AgLa4Zn3 [No. 123], Y-for-La substitution (next to 4 Ag, 6 La and 4 Zn), 1 in 16
functional: LDA
DOS near E_F (about ±0.4 eV): 0.949 states/eV per atom

HfSiTa [No. 127]
functional: GGA-PBEsol
bulk modulus: 183 GPa

Ba2CaSr(110) surface [No. 99], 10.1 Å film
functional: HISS+SOC
E_vac − E_F: 2.45 eV

CuSbSe3Sn(010) surface [No. 11], 10.0 Å film
functional: HSE
electron affinity χ: 4.25 eV